First-principles data

When Ag on Si's site in 4H-SiC [P63mc] (4H polytype, hexagonal (h) Si site, neutral, 3 unpaired electrons, averaged over directions) is calculated with HSE06 (partly with r2SCAN force constants) + T-matrix and Boltzmann transport (remark: the same calculation in r2SCAN missed its lab check; leaves out scattering by the defect's spin or reorientation; rough, as it's largely extrapolated to long waves; from a small supercell, whose images affect the defect strongly), the lattice thermal conductivity at 300 K (1e21 defects/cm³) is 53.3 W/(m K).